Computed values

- FeBr2, sheet, +3% biaxial strain in its plane: HSE06 (remark: doubtful: this k-mesh is coarse for a metal) vacuum work function 5.42 eV
- Zn3Bi2 in Pn-3m: PET-OMAD-S (machine-learned potential) isotropic shear modulus μ (Hill approximation) 5.60 GPa, VRH-averaged elastic modulus E 16.10 GPa, c11 50.10 GPa, c12 39.38 GPa, c44 5.76 GPa
- V₆AlSb in Pm3̄: LDA calculated band-gap energy 0.00 eV
- CaSrHf₂O₆ in Amm2: PBEsol V/N 13.7 Å³/atom
- KBiV2O7 in Pmc21: PBE+U magnetic moment 0.00 Bohr magnetons per atom
- Ba₂AsVO₆ in P4/mmm: HSE06 magnetic moment 0.08 Bohr magnetons per atom
- Cs2PdI2F4 in C2/m: PBEsol (remark: doubtful: the cell may not be fully relaxed) calculated min. direct gap 0.595 eV
- Hf₃TiS₈ in Cmmm: PBEsol V/N 18.6 Å³/atom
- cubic perovskite CsGeCl₃: AM05 V/N 29.1 Å³/atom
- HfTi₂Mo₃N₆ in P3m1, ε_biax = -1.6% in the (0001) plane: r2SCAN strain along the (0001) plane normal 0.956 %
- R8 Ge: PBEsol density of states within about 0.2 eV of the Fermi energy 0.133 states/eV per atom
- InGaN2 in P3m1: PBEsol Debye temperature derived from elastic moduli 458.1 K